Calculated properties

rev-vdW-DF2 run on Y2Pt3PdSi2 in P3m1, on the lattice of Y2Pt3PdGa2 finished: near-Fermi-level density of states (DOS, window half-width ≈ 0.2 eV) = 0.456 states/eV per atom
BEEF-vdW run on tetragonal MgAg2Sn in P4/mmm finished: near-Fermi-level density of states (DOS, window half-width ≈ 0.2 eV) = 0.333 states/eV per atom
HSE12s run on SrZn2GaSi in I4mm finished: near-Fermi-level density of states (DOS, window half-width ≈ 0.2 eV) = 0.204 states/eV per atom
rVV10+SOC run on trigonal TiVTaS6 in P3m1 finished: near-Fermi-level density of states (DOS, window half-width ≈ 0.2 eV) = 0.446 states/eV per atom, max. atomic spin moment ms = 1.057 μB, largest magnitude of the atomic orbital moment μL = 0.012 μB
r2SCAN+SOC run on Ni5Ag in P4/mmm finished: near-Fermi-level density of states (DOS, window half-width ≈ 0.2 eV) = 1.163 states/eV per atom, max. atomic spin moment ms = 0.753 μB, largest magnitude of the atomic orbital moment μL = 0.057 μB
HSE06 run on tetragonal InZrTe in P4/nmm finished: near-Fermi-level density of states (DOS, window half-width ≈ 0.2 eV) = 0.367 states/eV per atom
LDA run on Zr3HfCu2 in P4/mmm finished: near-Fermi-level density of states (DOS, window half-width ≈ 0.2 eV) = 0.976 states/eV per atom
BEEF-vdW run on tetragonal Rb2MoCl4Br2 in I4/mmm finished: near-Fermi-level density of states (DOS, window half-width ≈ 0.2 eV) = 0.687 states/eV per atom, electron spin polarization in an energy window around EF = 100 %, max. atomic spin moment ms = 1.718 μB
HSE06 run on trigonal CoZn2 in P-3m1 finished: near-Fermi-level density of states (DOS, window half-width ≈ 0.2 eV) = 0.232 states/eV per atom, electron spin polarization in an energy window around EF = -9.21 %, max. atomic spin moment ms = 1.932 μB
PBEsol run on monoclinic InAu2Sb in Pm finished: near-Fermi-level density of states (DOS, window half-width ≈ 0.2 eV) = 0.402 states/eV per atom, average electron speed at the Fermi level = 9.141 10⁵ m/s
HSE06 run on tetragonal Hf3Ru2Pt in P4/mmm finished: near-Fermi-level density of states (DOS, window half-width ≈ 0.2 eV) = 0.469 states/eV per atom
PBEsol run on cubic Li2MgGa in Fm-3m finished: near-Fermi-level density of states (DOS, window half-width ≈ 0.2 eV) = 0.302 states/eV per atom, average electron speed at the Fermi level = 9.518 10⁵ m/s, GH = 23.40 GPa, polycrystalline Young's modulus (Hill) = 57.28 GPa, elastic stiffness constant C11 = 45.20 GPa, elastic stiffness constant C12 = 29.31 GPa
r2SCAN run on tetragonal YZn2Ge in P4/mmm, (001)-plane biaxial strain: +2.4%, cell clamped out of plane finished: near-Fermi-level density of states (DOS, window half-width ≈ 0.2 eV) = 0.281 states/eV per atom, average electron speed at the Fermi level = 9.487 10⁵ m/s, elastic strain energy = 13.54 meV/atom, avg. in-plane stress (+ = tension) = 4.590 GPa
LAK run on Pt7Cu in Fm-3m finished: near-Fermi-level density of states (DOS, window half-width ≈ 0.2 eV) = 1.174 states/eV per atom
TM run on tetragonal Hf4ZnCu in P4/mmm finished: near-Fermi-level density of states (DOS, window half-width ≈ 0.2 eV) = 0.674 states/eV per atom
PBEsol run on orthorhombic SrScAl2 in Amm2 finished: near-Fermi-level density of states (DOS, window half-width ≈ 0.2 eV) = 0.673 states/eV per atom, average electron speed at the Fermi level = 3.028 10⁵ m/s, GH = 29.70 GPa, polycrystalline Young's modulus (Hill) = 72.22 GPa, direction-averaged ωp = 2.781 eV, ρ0λ averaged over transport directions = 26.39 10⁻¹⁶ Ω m²